Q: What does HISS give for defect complex of an oxygen vacancy and an added fluorine atom near the a-La2O3/a-SiO2 heterointerface (6.1 Å into the amorphous La2O3 from interface 1) (remark: one site in one model; shallow levels aren't counted; includes a wider rearrangement of the stack)?
A: The thermodynamically stable charge state with EF at the valence band maximum of amorphous La2O3 is 3 e and the defect charge state with the Fermi level at the conduction band edge of amorphous La2O3 is 1 e.